Relaxed structures from a DFT study of Cu substituting for Ta at the (11-21) twin boundary in WC-type TaN

They can include metastable forms and reference structures, such as a clean host or a free molecule. Learned potentials proposed many of the starting structures, and made any amorphous part.

A slab (CuN88Ta87, net moment 1 μB), relaxed in r2SCAN with the first 20 atoms held:
176
Lattice="5.0862 6.4738 0 -5.0862 6.4738 0 0 0 41.15" pbc="T T F"
N 0.192 1.809 18.744
N -2.351 5.046 18.744
N 2.735 5.046 18.744
N 0.192 8.283 18.744
Ta -1.455 3.15 19.436
Ta -3.998 6.387 19.436
Ta 1.088 6.387 19.436
Ta -1.455 9.624 19.436
N 0.006 4.425 20.268
N -2.537 7.662 20.268
N 2.549 7.662 20.268
N 0.006 10.899 20.268
Ta 1.469 3.154 21.1
Ta -1.074 6.39 21.1
Ta 4.012 6.39 21.1
Ta 1.469 9.627 21.1
N -0.179 1.813 21.79
N -2.722 5.05 21.79
N 2.364 5.05 21.79
N -0.179 8.287 21.79
Ta -1.41 3.256 6.513
Ta 1.119 6.478 6.535
Ta -1.399 9.689 6.521
N 0.135 4.672 7.082
N 2.707 7.918 7.051
N -2.314 7.965 7.104
N 0.046 11.038 7.172
Ta -1.503 5.975 7.606
Ta 1.016 2.623 7.693
Ta 3.613 5.916 7.695
Ta 1.02 9.169 7.696
N -2.334 4.01 8.297
N 2.735 3.955 8.336
N 0.223 7.189 8.334
N 0.152 0.763 8.422
Ta -4.08 5.265 8.95
Ta -1.516 2.003 9.024
Ta 1.028 5.223 9.011
Ta -1.524 8.482 9.027
N -2.368 6.532 9.644
N 0.192 3.287 9.656
N 2.734 6.519 9.664
N 0.198 9.764 9.674
Ta 1.02 1.332 10.321
Ta -1.523 4.59 10.289
Ta 3.578 4.57 10.317
Ta 1.031 7.806 10.322
N 0.183 5.858 10.963
N -2.36 9.102 10.979
N 2.727 9.107 10.965
N 0.185 12.332 10.965
Ta 1.03 3.906 11.622
Ta -1.515 7.143 11.623
Ta 3.569 7.141 11.627
Ta 1.031 10.388 11.611
N 0.178 1.958 12.277
N -2.363 5.193 12.268
N 2.723 5.189 12.28
N 0.181 8.43 12.278
Ta -1.516 3.244 12.926
Ta -4.058 6.477 12.931
Ta 1.028 6.478 12.932
Ta -1.513 9.714 12.933
N 0.18 4.528 13.583
N -2.361 7.765 13.586
N 2.724 7.766 13.586
N 0.182 11.001 13.584
Ta 1.028 2.575 14.239
Ta -1.514 5.813 14.238
Ta 3.573 5.812 14.241
Ta 1.03 9.05 14.238
N 0.182 0.621 14.894
N -2.361 3.858 14.891
N 2.725 3.857 14.894
N 0.182 7.095 14.893
Ta 1.029 5.146 15.549
Ta -1.514 8.383 15.549
Ta 3.572 8.383 15.548
Ta 1.029 11.62 15.549
N 0.186 3.192 16.198
N -2.357 6.429 16.198
N 2.729 6.429 16.198
N 0.186 9.666 16.198
Ta -1.515 4.486 16.855
Ta -4.059 7.723 16.856
Ta 1.028 7.723 16.855
Ta -1.515 10.96 16.856
N 0.192 5.763 17.52
N -2.352 9 17.521
N 2.735 9 17.52
N 0.192 12.237 17.52
Ta 1.038 3.806 18.189
Ta -1.505 7.043 18.189
Ta 3.581 7.043 18.189
Ta 1.038 10.28 18.189
Ta -1.024 3.81 22.346
Ta -3.568 7.047 22.346
Ta 1.519 7.047 22.346
Ta -1.024 10.284 22.346
N -0.179 5.767 23.015
N -2.722 9.004 23.015
N 2.364 9.004 23.015
N -0.179 12.241 23.015
Ta 1.528 4.49 23.68
Ta -1.015 7.727 23.68
Ta 4.071 7.727 23.68
Ta 1.528 10.964 23.68
N -0.173 3.196 24.337
N -2.716 6.433 24.337
N 2.37 6.433 24.337
N -0.173 9.67 24.337
Ta -1.016 5.15 24.987
Ta -3.559 8.387 24.987
Ta 1.527 8.387 24.987
Ta -1.016 11.624 24.987
N -0.169 0.625 25.642
N -2.712 3.861 25.642
N 2.374 3.861 25.641
N -0.169 7.098 25.641
Ta -1.017 2.58 26.297
Ta -3.56 5.816 26.295
Ta 1.527 5.817 26.296
Ta -1.017 9.053 26.295
N -2.712 7.769 26.948
N -0.169 11.006 26.949
N -0.17 4.532 26.951
N 2.374 7.77 26.951
Ta 1.525 3.246 27.605
Ta -1.016 6.481 27.605
Ta 4.069 6.484 27.606
Ta 1.527 9.72 27.606
N -0.168 1.959 28.262
N -2.711 5.195 28.259
N 2.374 5.197 28.257
N -0.167 8.432 28.258
Ta -1.016 3.911 28.919
Ta -3.558 7.146 28.912
Ta 1.529 7.149 28.916
Ta -1.016 10.385 28.911
N -0.17 5.862 29.57
N -2.711 9.101 29.561
N 2.378 9.101 29.574
N -0.167 12.338 29.562
Ta -1.019 1.343 30.228
Ta -3.559 4.573 30.22
Ta 1.519 4.578 30.217
Ta -1.017 7.81 30.217
N -0.179 3.296 30.889
N -2.718 6.531 30.869
N 2.365 6.54 30.872
N -0.172 9.769 30.863
Ta 1.525 2.015 31.524
Ta 4.069 5.247 31.523
Ta 1.541 8.492 31.546
Ta -1.014 5.246 31.551
N -0.181 0.724 32.181
N -2.711 3.958 32.23
N 2.354 3.966 32.175
N -0.18 7.195 32.177
Ta -3.567 5.896 32.834
Ta -1.014 9.152 32.84
Ta -0.974 2.647 32.915
Ta 1.523 5.899 32.853
N -2.645 7.922 33.38
N -0.136 11.138 33.407
N -0.138 4.699 33.46
N 2.424 7.93 33.455
Ta 1.456 3.304 34.143
Ta 3.88 6.412 34.158
Ta -1.153 6.55 34.162
Ta 1.335 9.668 34.162
N 2.374 5.248 34.648
N -0.16 8.48 34.636
N -0.042 2.004 34.726
N -2.781 5.485 34.745
Cu -3.919 7.043 35.158
